DFT results

formula & space group & functional & remark & ΔE$_{mix}$ vs. R$\bar{3}$m Y$_{2}$InN and R$\bar{3}$m Y$_{2}$CrN [meV atom⁻¹] \\
\hline
Y$_{6}$CrIn$_{2}$N$_{3}$ & No. 12 & DFT (LDA) & doubtful: it includes the strain energy of another functional's geometry & -5.947 \\